{"formula": "NiLaGe (1 0 0) surface", "sg": "P4/nmm, No. 129", "case": "10.5 Å thick", "xc": "mBEEF", "work function [eV]": 2.90}
{"formula": "C15 Co2Nb", "xc": "HISS", "density of states within about 0.4 eV of the Fermi level [states/eV per atom]": 0.696}
{"formula": "AlCoIrMg", "sg": "F-43m, No. 216", "case": "substitutional rhodium impurity at the cobalt site (RhCo), site fraction 1/8", "xc": "PBEsol", "density of states within about 0.4 eV of the Fermi level [states/eV per atom]": 0.750}
{"formula": "FeInCu2Se4 (1 0 0) surface", "sg": "I-42m, No. 121", "case": "14.1 Å thick", "xc": "r2SCAN", "surface energy [J/m²]": 0.71}
{"formula": "In2TeS4 (1 0 0) surface", "sg": "I4/m, No. 87", "case": "14.5 Å thick", "xc": "r2SCAN", "mean distance to the nearest neighbour [Å]": 2.474, "distance between the film's outermost nuclei [Å]": 13.96, "shortest distance between two atoms [Å]": 2.415}
{"formula": "WNb2S4Se2", "case": "substitutional phosphorus impurity at the selenium site (PSe) in a sheet, site fraction 1/8", "xc": "r2SCAN", "lattice constant a [Å]": 5.781, "lattice constant b [Å]": 10.03, "height between the outermost atoms [Å]": 3.400, "mean distance from the doped site to its 3 nearest neighbours [Å]": 2.447, "change in area per atom [%]": -0.176}
{"formula": "cadmium cyanamide (11-20) surface", "sg": "R-3m, No. 166", "case": "8.8 Å thick", "xc": "r2SCAN+D3(BJ)", "computed smallest direct gap [eV]": 2.555}
{"formula": "Cu3Mg2P", "sg": "P63/mmc, No. 194", "xc": "PBEsol", "formation energy [eV per atom]": -0.27}
{"formula": "Mn2SrF6", "sg": "P-31m, No. 162", "case": "neutral native fluorine interstitial (F_i), supercell size: 27 atoms", "xc": "TM", "net spin moment of the cell [μB]": 29, "largest spin moment on one atom [μB]": 4.561}
{"formula": "InAl4PSb4", "sg": "I-4", "xc": "PBEsol", "remark": "doubtful", "static dielectric constant": 14.2}
{"formula": "BaPt2GeBi (0 1 0) surface", "sg": "P21/m, No. 11", "case": "9.3 Å thick", "xc": "HSE06", "remark": "doubtful: it includes the strain energy of another functional's geometry", "surface energy [J/m²]": 0.66}
{"formula": "Bi3Sb5O4S8", "sg": "Imm2, No. 44", "xc": "EV93", "remark": "doubtful: the gap is so narrow that the bands may be inverted", "hole mass (harmonic mean over directions) [m_e]": 0.103}